Computed values

Within WC, InAl<sub>2</sub> intermetallic (space group P-3m1) (-3% isotropic strain within the (0001) plane) is found to have a lowest optical phonon frequency at Γ (imaginary shown as negative) of 32.46 1/cm.

NpPt intermetallic (space group Cmcm) was studied in PET-OMat-S (machine-learned potential), where its lowest optical phonon frequency at Γ (imaginary shown as negative) equals 51.12 1/cm.